First-principles data

DFT-HSE06 predicts that Ag13In3 [Amm2, #38] has an enthalpy of formation of -0.05 eV atom⁻¹. PBEsol+D3(BJ) gives Li2CaMgCl6 [R3, #146] an enthalpy of formation of -2.16 eV atom⁻¹. DFT-r2SCAN predicts that HoFe3B2 [P6/mmm, #191] (remark: doubtful) has an enthalpy of formation of -0.20 eV atom⁻¹. DFT-PBEsol predicts that NiGe [P63/mmc, #194] has an enthalpy of formation of -0.34 eV atom⁻¹. DFT-PBEsol gives Mg4NiRhCo2Sb4 [I222] an enthalpy of formation of -0.34 eV atom⁻¹. DFT-r2SCAN predicts that Sr2Pd2Ag [C2/c, #15] has an enthalpy of formation of -0.55 eV atom⁻¹. AM05 gives KHgPS4 [I-4, #82] an enthalpy of formation of -0.46 eV atom⁻¹. DFT-PBEsol gives Ge5SnS5Se [P3m1, #156] an enthalpy of formation of -0.29 eV atom⁻¹.